Calculated properties

r2SCAN gives B2 CoGa (Pm-3m) (remark: without LO-TO splitting) a highest-frequency Γ mode without LO–TO splitting of 244 1/cm.
rVV10 predicts that TiMo3S5Te3 (P3m1) has a bulk modulus B of 48 GPa.
r2SCAN+rVV10 gives TiMo3Se2Te6 (P3m1) (-2% [1-100] uniaxial strain) an average lateral strain of 0.477 %.
SevenNet-0+D3(BJ) (machine-learned potential) predicts that Zn2PN3 (Cmc2_1) (+1% (010) biaxial strain) has a strain energy Es of 1.976 meV per atom and a ⟨σ∥⟩ (tension positive) of 2.988 GPa.
HSE06 gives MgZn4Se2Te3 (R3m) (-1% [1-100] uniaxial strain) (remark: without LO-TO splitting) a highest-frequency Γ mode without LO–TO splitting of 303 1/cm.
optB88-vdW predicts that Nb4Rh4Sn3Sb (P-43m) has an E_f of -0.4 eV per atom.
LDA gives Ga3AlP2N2 (Cmm2) an average volume per atom of 15 A^3/atom.
r2SCAN+D3(BJ) gives InGaAlP3 (P3m1) an average volume per atom of 22 A^3/atom.